Cd₆S₂SeTe₃ (Cm, no. 8) was studied in LDA, where its electron effective mass equals 0.06 electron masses. Within PBEsol, CoMnTi₂ (P4/mmm, no. 123) is found to have a density of states within about 0.2 eV of the Fermi level of 0.473 states/eV per atom and a mean Fermi velocity of 2.562 10⁵ m/s. strontium aluminum tantalate (C2/m, no. 12) was studied in PBEsol, where its lattice constant a equals 9.537 Å, its lattice constant b equals 5.506 Å, its lattice constant c equals 5.507 Å, its density equals 6.740 g/cm³, its mean distance to the nearest neighbour equals 2.080 Å and its β of the conventional cell equals 125.3 °. Within PBEsol, NiMnF₄ (Cmmm, no. 65) (-2.4% uniaxial strain along [100]) is found to have a largest spin moment on one atom of 4.319 μB, an energy relative to the unstrained cell of 3.902 meV/atom and a uniaxial stress, positive in tension of -3.957 GPa. Within PBEsol, ordered Sn₀.₂Si₀.₈C (R3m, no. 160) (remark: without LO-TO splitting) is found to have a highest zone-center phonon of 911 cm⁻¹. ordered Mg₀.₇₅Cd₀.₂₅Te (P-43m, no. 215) was studied in PBE, where its volume equals 34.9 Å³ per atom. Within vdW-DF, PdZrS₄ (P2/m, no. 10) (+2.4% biaxial strain in the (100) plane) (remark: without LO-TO splitting) is found to have a highest zone-center phonon of 307 cm⁻¹. hexagonal lanthana (+1% biaxial strain in the (0001) plane, other dimensions held) was studied in PBE, where its static dielectric constant equals 35.7. When unstrained La2O3 (P-3m1) is measured, the static permittivity is 30 (approximate value). Within PBE, ScLaCdO₄ (I4mm, no. 107) is found to have an electron effective mass of 0.68 electron masses. TiHfSr₂O₆ (I4/m, no. 87) was studied in PBEsol, where its lowest optical phonon at the zone centre (negative if imaginary) equals -26.49 cm⁻¹, its mean electronic relative permittivity equals 5.251, its long-wavelength refractive index (mean over directions) equals 2.292 and its birefringence (extraordinary less ordinary index) equals 0.020. TaNbC2 (P-6) was studied in PET-OMAD-S (machine-learned potential), where its bulk modulus equals 266 GPa. Within PBEsol, AlIn₃Sc₂N₆ (Pmm2, no. 25) (at 4 GPa) is found to have a hole mass (harmonic mean over directions) of 0.474 m_e.